Simulation summary

crystal; space group; system; functional; remark; top zone-centre optical mode [cm^-1]
Sc2GaN3; Immm; +3.6% uniaxial strain along [100]; DFT (LDA); without LO-TO splitting; 575
WTeSe6; #148; -; PET-OMAD-S (machine-learned potential); without LO-TO splitting; 234
vacancy-ordered double perovskite cesium hafnium iodide; -; -; DFT-PBE; without LO-TO splitting; 144
Hg5S2Se2Te; #160; -; Stillinger-Weber (force field); without LO-TO splitting; 334
VCsBr3; #194; biaxially strained by +4.5% in the (10-10) plane; DFT-PBEsol; "not the ground state; without LO-TO splitting"; 272
CaBGeC; P4/nmm; -; MACE-MPA-0 (machine-learned potential); without LO-TO splitting; 1063
In3AlAs4; #215; fixed AlGa3As4 cell; DFT-r2SCAN; without LO-TO splitting; 418
Co8MoNbTa2; #156; -; PET-OMat-S (machine-learned potential); without LO-TO splitting; 364